Task: estimate the r2SCAN result for Al<sub>9</sub>NiCa (P6<sub>3</sub>/mmc).
Answer: calculated bandgap energy 0.0 eV